1. single Mo adatom on Cu(100) with Cr in a quarter of its top layer: transition-state theory on PBEsol (remark: not checked against measurements; the search for paths was incomplete; a lower route may have been missed; a saddle lies slightly off the traced path; functionals disagree on its spin; the added element's arrangement is assumed; the prefactor is assumed, and may be tenfold off) site-exchange rate per path with a top-layer atom, 25 °C 110 s⁻¹, site-exchange rate per path with a top-layer atom, 100 °C 18000 s⁻¹, site-exchange rate per path with a top-layer atom, 250 °C 5.7e+06 s⁻¹, site-exchange rate per path with a top-layer atom, 400 °C 1.4e+08 s⁻¹